Simulation summary

gaseous Ge(OMe), name: methoxogermanium
functional: ωB97M-V//ωB97X-D3(BJ)
change in the cation's energy on relaxing from the neutral's geometry: -0.43 eV
change in the anion's energy on relaxing from the neutral's geometry: -0.15 eV

gaseous Ga(CH2Ph)Cl2, name: (benzyl)dichlorogallium
functional: ωB97M-V//ωB97X-D3(BJ)
change in the cation's energy on relaxing from the neutral's geometry: -0.36 eV

gaseous Mg(NH2)2, name: diamidomagnesium
functional: ωB97M-V//ωB97X-D3(BJ)
change in the cation's energy on relaxing from the neutral's geometry: -0.22 eV

gaseous FeH2(CO)4, name: tetracarbonyldihydridoiron
functional: ωB97M-V//ωB97X-D3(BJ)
remark: a ground state's spin is unsure
change in the cation's energy on relaxing from the neutral's geometry (the cation is rearranged): -1.68 eV

gaseous InCl3, name: indium trichloride
functional: ωB97M-V//ωB97X-D3(BJ)
change in the cation's energy on relaxing from the neutral's geometry: -0.90 eV
change in the anion's energy on relaxing from the neutral's geometry: -1.33 eV

gaseous MoMe(CO), name: carbonyl(methyl)molybdenum
functional: ωB97M-V//ωB97X-D3(BJ)
change in the cation's energy on relaxing from the neutral's geometry: -0.80 eV

gaseous TaF5(OH2), name: aquapentafluorotantalum
functional: ωB97M-V//ωB97X-D3(BJ)
change in the cation's energy on relaxing from the neutral's geometry (the cation is rearranged): -2.05 eV
change in the anion's energy on relaxing from the neutral's geometry: -0.62 eV

gaseous PN, name: phosphorus mononitride
functional: ωB97M-V//ωB97X-D3(BJ)
change in the cation's energy on relaxing from the neutral's geometry: 0.00 eV
change in the anion's energy on relaxing from the neutral's geometry: -0.08 eV

gaseous C6H6, name: benzene
functional: ωB97M-V//ωB97X-D3(BJ)
change in the cation's energy on relaxing from the neutral's geometry: -0.16 eV

gaseous TiCl(NH2), name: amidochlorotitanium
functional: ωB97M-V//ωB97X-D3(BJ)
change in the cation's energy on relaxing from the neutral's geometry: -0.24 eV
change in the anion's energy on relaxing from the neutral's geometry: -0.08 eV

gaseous SnEt, name: ethyltin
functional: ωB97M-V//ωB97X-D3(BJ)
change in the cation's energy on relaxing from the neutral's geometry: -0.04 eV
change in the anion's energy on relaxing from the neutral's geometry: -0.04 eV

gaseous Hdmap, name: 1-dimethylamino-2-propanol
functional: ωB97M-V//ωB97X-D3(BJ)
change in the cation's energy on relaxing from the neutral's geometry: -1.19 eV

gaseous MoO2, name: molybdenum dioxide
functional: ωB97M-V//ωB97X-D3(BJ)
change in the cation's energy on relaxing from the neutral's geometry: -0.17 eV
change in the anion's energy on relaxing from the neutral's geometry: -0.28 eV

gaseous HfCl4(AsH3), name: (arsine)tetrachlorohafnium
functional: ωB97M-V//ωB97X-D3(BJ)
change in the cation's energy on relaxing from the neutral's geometry: -0.89 eV
change in the anion's energy on relaxing from the neutral's geometry: -0.44 eV

gaseous Pt(OAc), name: (acetato)platinum
functional: ωB97M-V//ωB97X-D3(BJ)
remark: spin-contaminated
change in the cation's energy on relaxing from the neutral's geometry: -0.60 eV

gaseous MeNO2, name: nitromethane
functional: ωB97M-V//ωB97X-D3(BJ)
change in the cation's energy on relaxing from the neutral's geometry: -0.32 eV

gaseous CoCp(C2H4), name: (cyclopentadienyl)(ethylene)cobalt
functional: ωB97M-V//ωB97X-D3(BJ)
change in the cation's energy on relaxing from the neutral's geometry: -0.61 eV

gaseous InMe2(OCH2CF3), name: dimethyl(2,2,2-trifluoroethoxo)indium
functional: ωB97M-V//ωB97X-D3(BJ)
change in the cation's energy on relaxing from the neutral's geometry: -0.82 eV

gaseous HfFCl2, name: dichlorofluorohafnium
functional: ωB97M-V//ωB97X-D3(BJ)
change in the cation's energy on relaxing from the neutral's geometry: -0.27 eV
change in the anion's energy on relaxing from the neutral's geometry: -0.05 eV

gaseous FeO(OH)2, name: dihydroxooxoiron
functional: ωB97M-V//ωB97X-D3(BJ)
remark: a ground state's spin is unsure; spin-contaminated
change in the cation's energy on relaxing from the neutral's geometry: -0.22 eV

gaseous SiF3(dmae), name: (2-dimethylaminoethoxy)trifluorosilane
functional: ωB97M-V//ωB97X-D3(BJ)
change in the cation's energy on relaxing from the neutral's geometry (the cation is rearranged): -2.36 eV

gaseous GeMe3(NCO), name: (isocyanato)trimethylgermane
functional: ωB97M-V//ωB97X-D3(BJ)
change in the cation's energy on relaxing from the neutral's geometry: -0.49 eV

gaseous CoCp(CO)(PH3), name: carbonyl(cyclopentadienyl)(phosphine)cobalt
functional: ωB97M-V//ωB97X-D3(BJ)
change in the cation's energy on relaxing from the neutral's geometry: -0.44 eV

gaseous TaFCl, name: chlorofluorotantalum
functional: ωB97M-V//ωB97X-D3(BJ)
remark: a ground state's spin is unsure
change in the cation's energy on relaxing from the neutral's geometry: -0.52 eV
change in the anion's energy on relaxing from the neutral's geometry: -0.02 eV